We ran r2SCAN+rVV10 on C₁₂H₁₅N₃S₂ in Cc and found that its distance between the nearest carbon and hydrogen atoms is 1.08 Å, its distance between the nearest carbon and nitrogen atoms is 1.31 Å, its nearest-neighbour spacing d(C–C) is 1.41 Å and its distance between the nearest carbon and sulfur atoms is 1.71 Å. When C₉H₉F₃N₄O₄ in P1̄ is calculated with r2SCAN+rVV10, the distance between the nearest hydrogen and nitrogen atoms is 1.03 Å, the distance between the nearest hydrogen and oxygen atoms is 1.04 Å, the distance between the nearest carbon and hydrogen atoms is 1.08 Å, the distance between the nearest carbon and oxygen atoms is 1.21 Å, the distance between the nearest carbon and fluorine atoms is 1.33 Å and the distance between the nearest carbon and nitrogen atoms is 1.33 Å. We ran r2SCAN on CsAg2Hg2F7 in I4/mmm and found that its distance between the nearest mercury and fluorine atoms is 2.23 Å, its distance between the nearest silver and fluorine atoms is 2.37 Å and its distance between the nearest cesium and fluorine atoms is 3.27 Å. We ran r2SCAN on Sc₆CuIn₅ in Cmmm and found that its distance between the nearest scandium and indium atoms is 2.99 Å and its distance between the nearest scandium and copper atoms is 3.02 Å. When Cs₂CaZnAs₂ in Ibam is calculated with r2SCAN+rVV10, the distance between the nearest zinc and arsenic atoms is 2.64 Å, the distance between the nearest calcium and arsenic atoms is 2.90 Å and the distance between the nearest cesium and arsenic atoms is 3.47 Å. We ran r2SCAN+rVV10 on CaInBi2 in P4/mmm and found that its distance between the nearest calcium and bismuth atoms is 3.41 Å and its distance between the nearest indium and bismuth atoms is 3.41 Å. We ran r2SCAN+rVV10 on SrLaSbTe in R3m and found that its distance between the nearest lanthanum and antimony atoms is 3.20 Å, its distance between the nearest strontium and antimony atoms is 3.33 Å and its distance between the nearest lanthanum and tellurium atoms is 3.34 Å. When Zr₃Se in P4₂/n is calculated with r2SCAN, the distance between the nearest zirconium and selenium atoms is 2.74 Å.